First-principles data

When the reaction CH3CH2C(O)CHCHCHCH* → CH3CHC(O)CHCHCHCH* + H* on Rh(111) is calculated with optB88-vdW//rev-vdW-DF2 (remark: the same calculation in rev-vdW-DF2 missed its lab check), the forward barrier E$_a$,fwd, referenced to the adsorbed reactant is 0.45 eV.
We ran RPBE//rev-vdW-DF2 on the reaction Ta(NH2)Cl5* → Ta(HCl)(NH)Cl4* on N-terminated ε-TaN(10-11) (remark: the barrier may be too low, as DFT didn't follow the whole path) and found that its forward barrier E$_a$,fwd, referenced to the adsorbed reactant is 1.44 eV.
When the O-transfer step from adsorbed HCOOH to the Ru(10$\bar{1}$1) surface, HCOOH* → CHOH* + O* is calculated with rev-vdW-DF2 (remark: this method missed its lab check), the forward barrier E$_a$,fwd, referenced to the adsorbed reactant is 0.57 eV and the E$_a$,app (from the gas-phase reactant) is -0.51 eV.
We ran RPBE//rev-vdW-DF2 on CHOH(ads) → COH(ads) + H(ads) on Si-terminated RhSi(011) (MnP type, axes b < a < c) and found that its forward barrier E$_a$,fwd, referenced to the adsorbed reactant is 1.50 eV.
We ran optB88-vdW//rev-vdW-DF2 on AlH(hfac)(a) → AlH(a) + hfac(a) on the iridium (111) surface (hfac: hexafluoroacetylacetonate) (remark: the same calculation in rev-vdW-DF2 missed its lab check; a bond is so stretched that an adsorbate may be little more than its pieces) and found that its forward barrier E$_a$,fwd, referenced to the adsorbed reactant is 1.61 eV.
We ran optB88-vdW//rev-vdW-DF2 on the reaction CpH* → (Cp)* + H* on Si-terminated TaSi2(10-12) (remark: the same calculation in rev-vdW-DF2 missed its lab check; a much lower path may exist) and found that its forward barrier E$_a$,fwd, referenced to the adsorbed reactant is 1.13 eV and its E$_a$,app (from the gas-phase reactant) is -0.11 eV.
When CH$_3$OH* → CH$_3$* + OH* on Al/Ni-terminated NiAl(110) is calculated with rev-vdW-DF2 (remark: this method missed its lab check; a structure isn't fully relaxed), the forward barrier E$_a$,fwd, referenced to the adsorbed reactant is 1.35 eV and the E$_a$,app (from the gas-phase reactant) is 0.63 eV.
We ran optB88-vdW//rev-vdW-DF2 on SiHOH(a) → OH(a) + SiH(a) at the Si-terminated WSi$_2$(112) surface, tetragonal polymorph (remark: the same calculation in rev-vdW-DF2 missed its lab check) and found that its forward barrier E$_a$,fwd, referenced to the adsorbed reactant is 0.41 eV.
We ran RPBE//rev-vdW-DF2 on the reaction P2* → 2 P* on Ni/Si-terminated NiSi(111) and found that its forward barrier E$_a$,fwd, referenced to the adsorbed reactant is 0.57 eV.
When the reaction HN(CH$_3$)$_2$(a) → CH$_3$NHCH$_2$(a) + H(a) on δ-Ni$_2$Si(100), Ni termination, b < a < c axis convention is calculated with r²SCAN+rVV10//rev-vdW-DF2 (remark: the same calculation in rev-vdW-DF2 missed its lab check), the forward barrier E$_a$,fwd, referenced to the adsorbed reactant is 1.01 eV and the E$_a$,app (from the gas-phase reactant) is -0.68 eV.
We ran rev-vdW-DF2 on the reaction H2* → 2 H* on Si-terminated TiSi(210) (axes b < c < a) (remark: this method missed its lab check) and found that its forward barrier E$_a$,fwd, referenced to the adsorbed reactant is 0.64 eV and its E$_a$,app (from the gas-phase reactant) is 0.25 eV.
We ran rev-vdW-DF2 on the bond-breaking step that turns adsorbed Ti(NH$_2$)Cl into adsorbed Ti(NH)Cl plus hydrogen adatom on N/Ti-terminated TiN(100) (remark: this method missed its lab check; the barrier may be too low, as DFT didn't follow the whole path) and found that its forward barrier E$_a$,fwd, referenced to the adsorbed reactant is 0.79 eV.